{"compound": "hexagonal SiC (carborundum)", "space_group": "P63mc", "system": "C vacancy at the a-type threading edge dislocation, 4H polytype, b = 1/3⟨11-20⟩, line direction [0001], slip plane (1-100), lowest-energy core found, defect spacing 10.1 Å along the line", "method": "r2SCAN", "remark": "not checked against measurements", "Fermi level above the bulk VBM at which the defect in the bulk changes between charge states +2 and +1 [eV]": 1.20, "Fermi level above the bulk VBM at which the defect in the bulk changes between charge states +1 and 0 [eV]": 1.40, "Fermi level above the bulk VBM at which the defect in the bulk changes between charge states 0 and -1 [eV]": 2.29, "Fermi level above the bulk VBM at which the defect in the bulk changes between charge states -1 and -2 [eV]": 2.35}
{"compound": "Si", "space_group": "Fd-3m", "system": "Au on Si's site at the Lomer edge dislocation, Burgers vector 1/2⟨110⟩, line along ⟨110⟩, glide plane (001), core structure: 5/7 ring, one defect per 15.4 Å of line", "method": "HSE06 on r2SCAN geometries", "remark": "not checked against measurements; the crystal between the cell's cores is strongly sheared", "Fermi level above the bulk VBM at which the defect in the bulk changes between charge states 0 and -1 [eV]": 0.67}
{"compound": "cubic GaAs (gallium monoarsenide)", "space_group": "F-43m", "system": "substitutional Ga on the As site at a perfect screw dislocation, Burgers vector 1/2⟨110⟩, line along ⟨110⟩, core structure: glide set, reconstructed with a double period, one defect per 16.0 Å of line", "method": "HSE06 on r2SCAN geometries", "remark": "not checked against measurements", "Fermi level above the bulk VBM at which the defect in the bulk changes between charge states -1 and -2 [eV]": 0.73}